alpha-alumina (space group R-3c), Zr_{Al}-H_{i} associate, charge +1, spin 1/2, about C1 symmetry, nucleus: O with 3 Al at 1.85 to 1.98 Å, 1 Zr at 2.01 Å and 1 H at 2.07 Å, 2.07 Å from the atom with the most spin, mean of 2 alike by DFT-HSE06 (remark: this charge is never the stable one) → smallest-magnitude principal value of the ¹⁷O hyperfine tensor 0.02 MHz, intermediate-magnitude principal value of the ¹⁷O hyperfine tensor 0.13 MHz, ¹⁷O A-tensor eigenvalue of largest magnitude -21.4 MHz, core-polarization contribution to the ¹⁷O isotropic hyperfine coupling constant 5.10 MHz